Formula	Space group	Case	Theory	Remark	Result
bare Mo(110)	-	C atom (bonded to H, 2 C and Ru; one of 2 alike) of intact adsorbed RuCp2, coverage 0.89 per nm²	RPBE ΔSCF on r²SCAN+rVV10 geometries	not checked against measurements; partly dissociated, with a bond stretched by over 18%	C 1s CLS (reference: C bonded to H, 2 C and Ru in RuCp2 gas, adsorbate-free surface WF added) -1.39 eV
wurtzite AlN with Ca on 8.33% of the cation sites and Si on 8.33% of the cation sites	-	(0001) film at +2% biaxial strain, one quasi-random Al40Ca4Si4N48 cell, lowest unconstrained path found for polarization reversal in 48 formula units	PBEsol	not checked against measurements	barrier height for polarization switching 69.5 meV per formula unit
HfF4 in its bulk form	C2/c	etch reaction HfF4(s) + 3 HBr(g) → HfFBr3(g) + 3 HF(g)	HSE06-D3(BJ)//r²SCAN+rVV10	only r2SCAN+rVV10 has a lab check's verdict	overall reaction energy per removed atom 2.70 eV
amorphous In-Ga-Zn oxide (In:Ga:Zn = 1:2:1)	-	Zn atom (bonded to 5 O; 3.59 Å from the defect) at an O vacancy holding two H (charge 0; as two H on metals; the missing O was bonded to 1 In, 2 Ga and 1 Zn; nearest metals Zn at 1.9 Å, Ga at 2.0 Å, In at 2.2 Å, Ga at 3.0 Å and Ga at 3.2 Å)	HSE06 on r²SCAN geometries	such values missed their lab check; a learned potential made the glass; includes a lasting rearrangement of the glass	⁶⁷Zn C_Q -23.7 MHz
tetragonal PbTiO3	P4mm	molybdenum on the titanium site	r²SCAN with HSE06 band edges	-	zero-phonon line for hole capture in charge state +1 1.71 eV; Franck-Condon shift d_FC for capture of a hole by a center of charge +1 0.79 eV; average phonon energy for hole capture in charge state +1 80 meV; lower bound on the electron–phonon coupling strength (Huang–Rhys S) for hole capture at defect charge +1 9.8; classical barrier for nonradiative hole capture in charge state +1 0.27 eV; PL FWHM (300 K, hole capture, initial charge +1) 0.62 eV
otherwise clean Al0.25Ga0.75N(10-10) surface	-	reaction H* + H* → H2(g) (recombinative desorption) at two bonded surface atoms (Ga-H and N-H), slab model with a 1.29 nm² lateral cell	rev-vdW-DF2//r²SCAN+rVV10	r2SCAN+rVV10 missed its lab check on barriers; one random arrangement of the alloy	activation energy barrier (E_a) 2.41 eV; activation energy of the reverse reaction starting from the adsorbed products 0.74 eV
P42/nmc-phase Hf0.5Zr0.5O2 with 6.25% Ge cation substitution and uncompensated vacancies on 3.12% of the O sites	-	fully relaxed, single Hf15Zr15Ge2O62 SQS	r²SCAN+rVV10	-	cell volume divided by the number of cation sites 33.25 Å^3
Y4PdGa12	Im-3m	relaxed using the r2SCAN functional	LAK	-	v_F (Fermi-surface average) 6.99 ×10⁵ m/s
CH3NC(CH3)NCH/Ni(111) adsorption system	-	-	r²SCAN+rVV10//rev-vdW-DF2	the same calculation in rev-vdW-DF2 missed its lab check	E_form (ref. CH4(g), NH3(g), H2(g)) 4.48 eV
amorphous In-Ga-Zn-O (In:Ga:Zn = 4:2:3)	-	O atom (bonded to 3 In and 1 Zn; 3.40 Å from the defect) at interstitial H (charge -1; as a hydroxyl; nearest metals Zn at 2.4 Å, In at 2.6 Å, In at 2.6 Å, In at 3.0 Å and In at 3.0 Å)	HSE06 on r²SCAN geometries	such values missed their lab check; a learned potential made the glass; it may ionize in a larger cell; metals trap two of the electrons, and in HSE06 such forms are almost never as stable as charge +1; includes a lasting rearrangement of the glass; the sign means little, as η is near 1	¹⁷O NMR quadrupolar coupling parameter C_Q 3.30 MHz
amorphous InGaZnO4 of low density (5.24 g/cm³)	-	O atom (bonded to 2 In, 1 Ga and 1 Zn at 1.82 to 2.53 Å), defect-free, quenched sample 8	r²SCAN with semicore states	such values missed their lab check; a learned potential made the glass	¹⁷O NMR quadrupolar coupling parameter C_Q -2.03 MHz
gaseous RuO(OH)2⁺	-	cation of: dihydroxooxoruthenium	ωB97M-V//ωB97X-D3(BJ)	-	ground-state multiplicity 2
aqueous conversion of [Fe(H2P2O7)(H2O)4]⁺ (octahedral, sextet, ligand bound by 2 phosphoryl O, protonated at phosphoryl O ×2) to [Fe(H2P2O7)(H2O)5]⁺ (octahedral, sextet, ligand bound by 1 phosphoryl O, protonated at phosphoryl O ×2)	-	balanced by liquid water; ligand, in any protonation state: pyrophosphate	PBE0-D3(BJ)/SMD//B3LYP-D4 with no outer waters	not checked against measurements	ΔG° at 25 °C 6.8 kJ/mol
aqueous [Ge(C6H4O2)(OH)2(H2O)]	-	trigonal bipyramidal, singlet, ligand bound by 2 phenolic O; ligand, in any protonation state: catecholate	ωB97M-V/SMD//B3LYP-D4 with no outer waters	-	lowest Wiberg bond order from Ge to the ligand's phenolic O 0.58; highest Wiberg bond order from Ge to the ligand's phenolic O 0.65; Ge–OH Wiberg bond index 0.76; Ge–O(H2O) WBI 0.34
CoSi2	Fm-3m	free-standing 0.61 nm thick (111) film, 6 atomic layers, both faces Si-terminated and cut 0.77 Å above the next Co layer, 300 K, current along [10-1]	r²SCAN	not checked against measurements	ballistic conductance per unit width G/W 8.41 G₀/nm; specific ballistic conductance G_b/A 1.06 ×10¹⁵ S/m²; specific ballistic conductance (G/A) divided by its bulk value 1.33; conductivity relative to bulk at the same constant relaxation time 1.07
[Mn(OH)(H2O)5]²⁺ in aqueous solution	-	OC-6 geometry, quintet	ωB97M-V/SMD//B3LYP-D4 with no outer waters	-	energy of the highest occupied molecular orbital -11.043 eV; orbital energy of the possibly diffuse LUMO -1.536 eV; solvation energy ΔE_solv in implicit solvent -946.3 kJ/mol; μ about the COM 6.95 D
H-free amorphous silicon oxycarbide with 9 at.% C (Si42C10O64 model)	-	one CO molecule, diffusion bottleneck of a single cell, in an Si9O9 ring, centered 2.43 Å from the closest atom of the guest-free glass, closest contact d(C–O) = 2.55 Å	rev-vdW-DF2 on r²SCAN+rVV10 geometries	not checked against measurements; the glass is a bond-switching model; for the intact gas, which may also react with the glass	activation energy of permeability (peak of the lowest-barrier path across the glass, gas-phase reference) 0.35 eV; energy barrier for diffusion along the easiest path through the glass (highest point minus lowest-energy site) 0.65 eV
reaction Ti(CH3CH(CH3)O)N* → Ti(CH3CH(CH3)O)* + N* on N/Ti-terminated TiN(100)	-	-	rev-vdW-DF2	this method puts whole depositions too far uphill	reaction energy with each species adsorbed separately 2.90 eV
La,Si-codoped m-Hf0.5Zr0.5O2 (P21/c), 12.5% La and 6.25% Si per cation site, compensating V_O on 3.12% of O sites	-	fully relaxed, single Hf13Zr13La4Si2O62 SQS	HSE06 on r²SCAN+rVV10 geometries	not checked against measurements	computed band gap (counting any defect levels) 5.40 eV
ionizing collision of an electron with a free SiH3Br molecule producing SiH2Br + H⁺ + 2e	-	-	PBE0-D3(BJ)//ωB97X-D3(BJ)	not checked against measurements	0 K thermochemical threshold energy 17.29 eV
Al2O3 on (110)-oriented In0.5Ga0.5As	-	O atom (bonded to 3 Al at 1.75 to 1.84 Å; 4.0 Å into the amorphous Al2O3 from the interface) in a stack	PBEsol ΔSCF on HSE06 geometries	atoms' shifts narrowly missed their lab check; one small model of the interface; the alloy is an ordered stand-in	O 1s CLS vs. mean BE inside a-Al2O3 0.37 eV; initial-state O 1s CLS (vs. a-Al2O3 interior average) 0.40 eV; screening contribution to the O 1s binding energy shift relative to the average in the amorphous Al2O3 interior -0.03 eV
V_O with added F near the a-HfO2/a-In3GaZn2O8 interface	-	within non-crystalline In3GaZn2O8, 0.5 Å from interface no. 1	HSE06	one site in one model; a lower structure may be missing; not checked against measurements	binding energy (positive if bound) relative to interstitial F 5.4 Å into the amorphous In3GaZn2O8, Fermi level at the VBM of amorphous In3GaZn2O8 0.47 eV; E_B, positive when bound, relative to interstitial F 5.4 Å deep in amorphous In3GaZn2O8, E_F at the centre of the amorphous In3GaZn2O8 gap 2.74 eV
gaseous TiCl3(OEt)	-	name: trichloro(ethoxo)titanium	ωB97M-V without VV10//ωB97X-D3(BJ)	not checked against measurements	rotationally averaged electronic polarisability in the static limit 16.4 Å^3
pseudomorphic Co film on Rh(110)	-	-	r²SCAN+rVV10	this method missed its lab check on wetting; the slab's magnetism may be an artefact	energy released per atom on forming the first monolayer from free gas-phase atoms (positive if exothermic) 5.05 eV; ΔE_bury per atom (first ML beneath one substrate layer) 0.19 eV